Simulation summary

Task: estimate the r²SCAN result for hexagonal Zr₅OsSb₃ (P6₃/mcm).
Answer: density 8.68 g/cc, ΔE vs. competing phases 61 meV atom⁻¹, cohesive energy of the solid 5.61 eV atom⁻¹ and total DOS at the Fermi energy 0.82 per eV per atom

Task: estimate the r²SCAN result for NaLiCu2S2 (Pmc21).
Answer: density 3.15 g/cc, ΔE vs. competing phases 59 meV atom⁻¹ and cohesive energy of the solid 3.53 eV atom⁻¹

Task: estimate the r2SCAN+U+rVV10 result for TlFeCl4 (Cm).
Answer: density 4.17 g/cc and ΔE vs. competing phases 61 meV atom⁻¹

Q: What does r²SCAN give for rhombohedral Ga₂SnAs₂Se (R3m)?
A: The density is 5.48 g/cc, the ΔE vs. competing phases is 92 meV atom⁻¹ and the cohesive energy of the solid is 3.23 eV atom⁻¹.

Q: What does r2SCAN+U give for Na3NiF6 (P21/m)?
A: The density is 3.35 g/cc.

Q: What does r²SCAN give for trigonal Li₅Ni₃Si₄ (P3̄m1)?
A: The density is 3.85 g/cc, the ΔE vs. competing phases is 30 meV atom⁻¹, the cohesive energy of the solid is 3.75 eV atom⁻¹ and the total DOS at the Fermi energy is 0.23 per eV per atom.

Task: estimate the r²SCAN result for hexagonal NaCaAu₂Si₂ (P6̄m2) (no spin).
Answer: density 7.36 g/cc, cohesive energy of the solid 3.72 eV atom⁻¹ and total DOS at the Fermi energy 0.20 per eV per atom

Q: What does GGA-PBE give for Tm4Nb2O11 (P-1)?
A: The density is 8.25 g/cc.

Task: estimate the r2SCAN+rVV10 result for tetragonal CsCuF₃ (I4/mcm).
Answer: density 5.34 g/cc, ΔE vs. competing phases -12 meV atom⁻¹ and cohesive energy of the solid 3.91 eV atom⁻¹

Q: What does r²SCAN give for chalcopyrite CdSnP₂ (I4̄2d)?
A: The density is 4.77 g/cc, the ΔE vs. competing phases is -27 meV atom⁻¹ and the cohesive energy of the solid is 2.95 eV atom⁻¹.
Experimentally, it has a density of 4.85 g/cm³ (chalcopyrite, 298 K, X-ray).

Q: What does r²SCAN give for Re4CoIr (Amm2)?
A: The density is 19.85 g/cc, the ΔE vs. competing phases is 73 meV atom⁻¹, the cohesive energy of the solid is 7.09 eV atom⁻¹ and the total DOS at the Fermi energy is 0.65 per eV per atom.

Q: What does r²SCAN give for hexagonal La₂IrAs₂ (P6₃/mmc)?
A: The density is 8.18 g/cc, the ΔE vs. competing phases is 97 meV atom⁻¹, the cohesive energy of the solid is 5.52 eV atom⁻¹ and the total DOS at the Fermi energy is 0.53 per eV per atom.